According to DFT (PBEsol), SnGe4C (P3m1, #156) has a density of states within about 0.2 eV of the Fermi level of 0.213 states/eV per atom, a shear modulus (Hill average) of 35.51 GPa, a Young's modulus (Hill average) of 91.09 GPa, an elastic constant C11 of 107.7 GPa, an elastic constant C12 of 48.81 GPa and an elastic constant C13 of 40.10 GPa.
At the r2SCAN meta-GGA level, HfMo2N (P4/nmm, #129) shows a density of 11.59 g/cm³, a mean distance to the nearest neighbour of 2.342 Å, a lattice constant a of 3.164 Å, a lattice constant c of 11.00 Å and a mean distance from the Mo site to its first shell of neighbours of 2.670 Å.
According to DFT (PBEsol), Mg2ZnCdS4 (I-4, #82) has a computed band gap of 2.4 eV.
At the HSE06+D3(BJ) level, SbGaTe3 (P21/m) (remark: without LO-TO splitting) shows a highest zone-center phonon of 229 cm-1.
According to SCAN+rVV10, LaInSi2 (P-3m1, #164) (-4.5% biaxial strain in the (11-20) plane) has a density of states within about 0.2 eV of the Fermi level of 0.305 states/eV per atom, an energy relative to the unstrained cell of 37.25 meV/atom and a mean in-plane stress, positive in tension of -5.803 GPa.
According to HSE06 hybrid DFT, ScSb2S4Br (C2/m) has a lowest optical phonon at the zone centre (negative if imaginary) of 39.29 cm⁻¹.
According to r2SCAN meta-GGA, Sc4CSeS2 (P2/m) has a resistivity at 300 K of 35 μΩ cm.
At the r2SCAN meta-GGA level, ZrMoZn4 (F-43m, #216) (+0.5% biaxial strain in the (111) plane) shows a volume of 15 Å³/atom.
According to DFT (PBEsol), LaPd2Au4 (I4/mmm, #139) has a resistivity at 300 K of 13 μΩ cm.
At the rVV10 level, La4AsPI4 (C2/m, #12) (on the lattice of La4AsPBr4) (remark: without LO-TO splitting) shows a highest zone-center phonon of 270 cm-1.
At the r2SCAN meta-GGA level, Rb2NaAlH6 (Fm-3m, #225) shows a static dielectric constant of 7.
At the r2SCAN+SOC level, Ti4SiGe3 (Cm) (remark: doubtful: it includes the strain energy of another functional's geometry) shows an energy of mixing from TiSi and TiGe in the Cmcm structure of 8.632 meV/atom.